Task: estimate the r²SCAN result for tetragonal AsLaTi (P4/nmm).
Answer: formation energy from the elements -1.1 eV atom⁻¹

Task: estimate the r²SCAN result for trigonal Pd<sub>2</sub>Y<sub>3</sub>Zn (P-3m1).
Answer: formation energy from the elements -0.7 eV atom⁻¹

Q: What does r²SCAN give for monoclinic LiLuPbSe<sub>3</sub> (C2/m)?
A: The formation energy from the elements is -1.4 eV atom⁻¹.

Q: What does r²SCAN give for hexagonal In<sub>2</sub>La<sub>6</sub>Rh (P-62m)?
A: The formation energy from the elements is -0.5 eV atom⁻¹.

Q: What does r²SCAN give for hexagonal N<sub>2</sub>SZnZr<sub>4</sub> (P-6m2)?
A: The formation energy from the elements is -1.5 eV atom⁻¹.

Task: estimate the r2SCAN+rVV10 result for monoclinic BiP<sub>2</sub>S<sub>7</sub>Tl<sub>2</sub> (C2/c).
Answer: formation energy from the elements -0.5 eV atom⁻¹

Task: estimate the r²SCAN result for tetragonal In<sub>5</sub>NiSr (P4/mmm).
Answer: formation energy from the elements -0.3 eV atom⁻¹

Task: estimate the r2SCAN+rVV10 result for K2YGaBr6 (R3).
Answer: formation energy from the elements -1.7 eV atom⁻¹

Q: What does r²SCAN give for monoclinic AsCoP (P2<sub>1</sub>)?
A: The formation energy from the elements is -0.4 eV atom⁻¹.

Q: What does r2SCAN+U give for Li2NiCr(PO4)2 (P21/m)?
A: The formation energy from the elements is -2.3 eV atom⁻¹.

Task: estimate the r²SCAN result for trigonal O<sub>8</sub>P<sub>2</sub>Rb<sub>2</sub>Sn (P-3).
Answer: formation energy from the elements -2.4 eV atom⁻¹

Task: estimate the r2SCAN+U+rVV10 result for monoclinic Cl<sub>6</sub>Co<sub>2</sub>Cu (C2/c).
Answer: formation energy from the elements -0.9 eV atom⁻¹

Q: What does r²SCAN give for trigonal GeO<sub>8</sub>SrV<sub>2</sub> (P-3)?
A: The formation energy from the elements is -2.6 eV atom⁻¹.

Task: estimate the r²SCAN result for V4GaSiN2 (P-6m2).
Answer: formation energy from the elements -0.9 eV atom⁻¹

Q: What does r²SCAN give for tetragonal Au<sub>8</sub>CaNi<sub>4</sub> (I4/mmm)?
A: The formation energy from the elements is -0.2 eV atom⁻¹.

Q: What does r²SCAN give for BaRhCuSb2 (P4/nmm)?
A: The formation energy from the elements is -0.6 eV atom⁻¹.

Q: What does r²SCAN give for monoclinic Ga<sub>4</sub>Ti<sub>3</sub>Zn<sub>2</sub> (C2/m)?
A: The formation energy from the elements is -0.4 eV atom⁻¹.

Q: What does r2SCAN+rVV10 give for triclinic C<sub>7</sub>H<sub>7</sub>NO<sub>3</sub> (P-1)?
A: The formation energy from the elements is -0.3 eV atom⁻¹.

Q: What does r²SCAN give for Zn3Al2Cr12Se24 (I-4m2)?
A: The formation energy from the elements is -0.9 eV atom⁻¹.

Q: What does r2SCAN+rVV10 give for hexagonal CeCsSSe (P-6m2)?
A: The formation energy from the elements is -2.1 eV atom⁻¹.

Task: estimate the r²SCAN result for rhombohedral AuBaMgPd (R3m).
Answer: formation energy from the elements -0.7 eV atom⁻¹

Q: What does r2SCAN+U give for AlVAsO6 (P42nm)?
A: The formation energy from the elements is -2.3 eV atom⁻¹.

Task: estimate the r²SCAN result for tetragonal Al<sub>2</sub>Zn (I4/mmm).
Answer: formation energy from the elements 0.0 eV atom⁻¹

Task: estimate the r²SCAN result for tetragonal AlCaLa<sub>2</sub>O (P4/mmm).
Answer: formation energy from the elements -1.4 eV atom⁻¹

Task: estimate the r²SCAN result for orthorhombic Ho<sub>2</sub>Rh<sub>3</sub>Sn<sub>5</sub> (Cmc2<sub>1</sub>).
Answer: formation energy from the elements -0.8 eV atom⁻¹

Task: estimate the r²SCAN result for monoclinic Li<sub>5</sub>N<sub>5</sub>V<sub>2</sub> (C2/m).
Answer: formation energy from the elements -1.0 eV atom⁻¹

Q: What does r2SCAN+rVV10 give for Sn6Te5Se (C2/m)?
A: The formation energy from the elements is -0.3 eV atom⁻¹.

Q: What does r²SCAN give for orthorhombic Ga<sub>3</sub>Ni<sub>4</sub>Pt (Pmma)?
A: The formation energy from the elements is -0.3 eV atom⁻¹.

Q: What does r2SCAN+rVV10 give for orthorhombic Cl<sub>5</sub>PdRa (Immm)?
A: The formation energy from the elements is -1.7 eV atom⁻¹.

Task: estimate the r²SCAN result for CaNi4Zn (F-43m).
Answer: formation energy from the elements -0.1 eV atom⁻¹

Q: What does r²SCAN give for rhombohedral CaIn<sub>4</sub>SrY<sub>2</sub> (R-3m)?
A: The formation energy from the elements is -0.5 eV atom⁻¹.

Task: estimate the r²SCAN result for tetragonal GeRhRuV (I-4m2).
Answer: formation energy from the elements -0.4 eV atom⁻¹